Simulation summary

5-layer WSe₂ with AbA BcB CaC AbA BcB stacking (stacking notation starts at the bottom, capitals mark anions) was studied in rev-vdW-DF2 (remark: not checked against measurements), where its vdW gap d_vdW between layers 1 and 2 from the bottom (atomic plane to atomic plane) equals 3.185 angstrom, its vdW gap d_vdW between layers 2 and 3 from the bottom (atomic plane to atomic plane) equals 3.185 angstrom, its vdW gap d_vdW between layers 3 and 4 from the bottom (atomic plane to atomic plane) equals 3.185 angstrom and its vdW gap d_vdW between layers 4 and 5 from the bottom (atomic plane to atomic plane) equals 3.185 angstrom. Within ωB97M-V/SMD//B3LYP-D4, the second intermediate in the aqueous cleavage of the Si-O bond of Si(OH)3-OGa(OH)2(H2O) (a cluster model of a silicate of Ga) by HF2⁻ (3 further explicit waters, etchant at 1 mol/L, associative path; at this point: adduct) is found to have a WBI(Si–O_leaving) of 0.46, an IAO net charge q(Si) of the central atom of 1.92 e, an IAO charge on the leaving O of -0.84 e and a Wiberg bond index (WBI) for the new Si-F bond of 0.50. Within r2SCAN+rVV10 on rescaled rev-vdW-DF2 geometries, O in place of one Si atom 5.4 Å below the Si-terminated C49-TiSi2(021) surface (axes a < c < b) (remark: the same calculation in rev-vdW-DF2 missed its lab check on pure metals; the real surface would probably be partly covered by its own adatoms) is found to have a reaction energy for substituting O for Si, consuming H₂O(g) and releasing H₂(g) and Si(s) of 1.57 eV. A Zn atom (bonded to 4 O; 2.98 Å from the defect) at an O vacancy holding two H (charge +2; as one H on metal and a hydroxyl; the missing O was bonded to 2 Ga and 1 Zn; nearest metals Ga at 1.7 Å, Zn at 1.9 Å, Ga at 2.5 Å, Ga at 3.1 Å and In at 3.5 Å) in amorphous mixed oxide of indium, gallium and zinc in the atomic proportions 1:3:2 was studied in r2SCAN meta-GGA (remark: such values missed their lab check; a learned potential made the glass), where its C_Q (e²qQ/h) of ⁶⁷Zn equals -27.1 MHz and its quadrupolar asymmetry parameter ηQ equals 0.58. Within HSE06 on r2SCAN+rVV10 geometries, a free-standing (010) slab of polar orthorhombic (Pca21) HfO₂ with 6 cation layers (bulk P along [001], H₂O surface density of 1 per 26 Å² on each of the two faces) (remark: not checked against measurements) is found to have a total energy referenced to the bulk monoclinic (P21/c) crystal and isolated H₂O molecules at T = 0 K of 295.2 meV per cation and a total energy of the corresponding bulk phase relative to the bulk m-phase (P21/c) of 72.4 meV per cation. gaseous SnMe(CF3) (name: methyl(trifluoromethyl)tin) was studied in ωB97M-V//ωB97X-D3(BJ) (remark: not checked against measurements), where its vertical ionisation energy (VIE) equals 8.97 eV, its adiabatic ionization energy equals 8.56 eV, its VEA equals 1.33 eV, its electron affinity E(optimized neutral) − E(optimized anion) equals 1.47 eV and its anion vertical electron detachment energy (VEDE) equals 1.53 eV. Within HISS, Cl-decorated O vacancy near the interface of amorphous Al₂O₃ on amorphous InGaZnO₄ (in the amorphous InGaZnO₄, 1.5 Å away from interface 1) (remark: one site in one model; a nearby site is lower; a lower state of another sort isn't counted; a lower structure may be missing; not checked against measurements) is found to have an energy required to remove the Cl atom to a free atom, with the Fermi level at the VBM of amorphous InGaZnO₄ of 0.67 eV and a binding energy of Cl relative to a free Cl atom (positive if bound), Fermi level at midgap of amorphous InGaZnO₄ of 2.44 eV. Within r2SCAN+rVV10, the etch step *MoOCl2 + *Cl → MoOCl3(g) (the Mo is an adatom, and takes Cl from the terrace) on Mo(110) with 3.6×10¹⁴ Cl/cm² on its terrace (surface area of 1.12 nm² per cell) (remark: not checked against measurements; a higher saddle may lie on the way; the product is barely a minimum; the saddle may be that of another motion) is found to have a reverse activation barrier relative to the adsorbed products of 0.02 eV. wurtzite GaN with La on 33.3% of the cation sites ((0001) film at +3% biaxial strain, one quasi-random Ga32La16N48 cell, single domain) was studied in r2SCAN meta-GGA (remark: the same calculation in r2SCAN+rVV10 missed its lab check), where its d33,f (clamped film, out-of-plane) equals 5.52 pm/V. Within CCSD(T)//ωB97X-D3(BJ), Cl⁺ fragment ion production via e⁻ + ZnCl₂(PH₃) → ZnCl(PH₃) + Cl⁺ + 2e⁻ in the gas phase (remark: not checked against measurements) is found to have a thermochemical threshold Eth(0 K) of 17.50 eV. Within optB88-vdW//r2SCAN+rVV10, the reaction MoCl5 → MoCl4* + Cl* at a full inhibitor layer of butylamine (bound by BuNH2 → C4H10N* + ½ H2; 6.1 per nm²), less one molecule per cell, on bare W(110) (1.48 nm² cell) (remark: not checked against measurements; other bonds change too; the inhibitors move aside, over an unknown barrier; the top may be a constrained point on the way into the layer) is found to have an energy of the transition state with respect to the separated reactants of -0.64 eV and a ΔETS, inhibited minus uninhibited surface, each at its best site of 5.35 eV. Within LDA on r2SCAN+rVV10 geometries, a free-standing (001) slab of polar orthorhombic (Pca21) Hf₀.₅Zr₀.₅O₂ with 6 cation layers (c is the polar axis, cation planes alternate between Hf and Zr, top and bottom surfaces each have 1 O replaced by 1 × 2 F per cell (26 Å²), face names follow the as-cut polarization) (remark: not checked against measurements) is found to have a total energy of the corresponding bulk phase relative to the bulk m-phase (P21/c) of 43.9 meV per cation.